First-principles data

When the gas-phase dissociative ionization e⁻ + Nb(NtBu)(OH)3 → Nb(NtBu)(OH)2⁺ + OH + 2 e⁻ is calculated with PBE0-D3(BJ)//ωB97X-D3(BJ) (remark: not checked against measurements), the 0 K thermochemical limit for the reaction is 11.64 eV.
We ran PBE0-D3(BJ)//ωB97X-D3(BJ) on the reaction IrCl(CO)3(g) + e⁻ → Ir(CO)3⁻(g) + Cl(g) (remark: not checked against measurements) and found that its 0 K thermochemical limit for the reaction is 1.34 eV.
We ran PBE0-D3(BJ)//ωB97X-D3(BJ) on the gas-phase dissociative ionization e⁻ + GaH3(SMe2) → GaH2(SMe2) + H⁺ + 2 e⁻ (remark: not checked against measurements) and found that its 0 K thermochemical limit for the reaction is 16.99 eV.
When the gas-phase dissociative electron attachment e⁻ + Si(O)Me → SiMe + O⁻ is calculated with B2GP-PLYP-D3(BJ)//ωB97X-D3(BJ) (remark: not checked against measurements), the 0 K thermochemical limit for the reaction is 4.75 eV.
When the gas-phase dissociative electron attachment e⁻ + GaHEt2 → GaEt2⁻ + H is calculated with B2GP-PLYP-D3(BJ)//ωB97X-D3(BJ) (remark: not checked against measurements), the 0 K thermochemical limit for the reaction is 2.33 eV.
We ran ωB97M-V//ωB97X-D3(BJ) on the gas-phase dissociative electron attachment e⁻ + Rh(iPr-amd)(CO)2 → Rh(iPr-amd)(CO)⁻ + CO (iPr-amd: N,N'-diisopropylacetamidinato) (remark: not checked against measurements) and found that its 0 K thermochemical limit for the reaction is 0.91 eV.
When the gas-phase dissociative ionization e⁻ + BaMe2 → BaMe⁺ + CH3 + 2 e⁻ is calculated with B2GP-PLYP-D3(BJ)//ωB97X-D3(BJ) (remark: not checked against measurements), the 0 K thermochemical limit for the reaction is 6.58 eV.
We ran ωB97M-V//ωB97X-D3(BJ) on Cl⁻ production by DEA to gas-phase BCl(NH2) with B(NH2) as the neutral fragment (remark: not checked against measurements) and found that its 0 K thermochemical limit for the reaction is 0.04 eV.